{"compound": "InGa5Sc2N8", "space_group": "P-42m", "system": "+1% uniaxial strain along [001]", "method": "PBEsol", "mean transverse strain ε_trans [%]": -0.388}
{"compound": "ZrHf3S8", "system": "sheet", "method": "HSE06@PBE", "electron affinity χ [eV]": 4.78}
{"compound": "InNPSc", "space_group": "P3m1", "system": "+0.75% isotropic strain within the (0001) plane", "method": "GW (G0W0@PBE)", "computed Eg [eV]": 1.82}
{"compound": "CuN2RbTi", "space_group": "P-4m2", "system": "+1.6% isotropic strain within the (110) plane", "method": "PBEsol", "cell length a [Å]": 3.589, "lattice constant c [Å]": 6.534, "ρ [g/cc]": 4.438, "average nearest-neighbor distance [Å]": 2.205, "shortest center-to-vertex distance in the Ti coordination polyhedron [Å]": 2.019, "maximum first-shell bond length around titanium [Å]": 2.019}